Computed values

| Crystal | Symmetry | Theory | Remark | Result |
|---|---|---|---|---|
| rhombohedral InSn<sub>2</sub>ON<sub>3</sub>(0001) surface | R-3m, no. 166 | r²SCAN | - | γ<sub>surf</sub> 1.61 J m⁻² |
| HfSiO<sub>4</sub> (110) covered by monoclinic ZrO<sub>2</sub> (110) | - | r2SCAN+rVV10 with HSE06 band edges | - | valence band lineup (ZrO<sub>2</sub> measured from HfSiO<sub>4</sub>) 0.917 eV; conduction band lineup (ZrO<sub>2</sub> measured from HfSiO<sub>4</sub>) -1.17 eV |
| CdP<sub>2</sub> (100) covered by MgS (100) | - | r2SCAN+rVV10 with HSE06 band edges | - | valence band lineup (MgS measured from CdP<sub>2</sub>) -1.24 eV; conduction band lineup (MgS measured from CdP<sub>2</sub>) 0.476 eV |
| Fm-3m Cu(110) on Pnma PdGe(101) | - | r2SCAN+rVV10 | - | ideal work of separation 2.96 J m⁻²; shortest distance across the interface 2.35 Å; contact potential difference (CPD) -0.311 eV |
| orthorhombic Ti<sub>6</sub>SnN<sub>3</sub> | Cmcm, no. 63 | r²SCAN | - | largest site-resolved magnetic moment 0.54 μ_B; magnetisation μ<sub>0M</sub> 0.00 T; absolute spin polarisation at the Fermi level 0.00 %; energy of the lowest non-ferromagnetic order relative to the ferromagnetic state -20 meV per magnetic atom |
| P-6m2 WC(10-10) on Pnnm PtO2(110) | - | r2SCAN+rVV10 with HSE06 band edges | this method failed a lab check: a barrier's change between two metals on one substrate | Φ<sub>Bn</sub> 1.07 eV; Φ<sub>Bp</sub> 1.05 eV |
| In<sub>4</sub>Sn<sub>3</sub>O<sub>12</sub> (01-1) covered by cubic HfO<sub>2</sub> (111) | - | r2SCAN+rVV10 with HSE06 band edges | - | valence band lineup (HfO<sub>2</sub> measured from In<sub>4</sub>Sn<sub>3</sub>O<sub>12</sub>) 0.539 eV; conduction band lineup (HfO<sub>2</sub> measured from In<sub>4</sub>Sn<sub>3</sub>O<sub>12</sub>) 3.19 eV |
| monoclinic Ca<sub>4</sub>PbTi<sub>3</sub>O<sub>12</sub> | P2<sub>1</sub>/c, no. 14 | GGA-PBEsol | - | mean atomic volume 11.7 Å^3/atom |